{"formula": "hexagonal ZnIn2S4", "sg": "P63mc", "case": "uniaxial strain ∥ [1-100]: -3%, transverse dimensions constant", "xc": "optB88-vdW", "strain energy per atom [meV per atom]": 6.105, "applied uniaxial stress (σ > 0 for tension) [GPa]": -2.799}
{"formula": "FeCoPt6", "sg": "P4mm", "xc": "SevenNet-l3i5 (machine-learned potential)", "ΔH_f [eV atom⁻¹]": -0.08}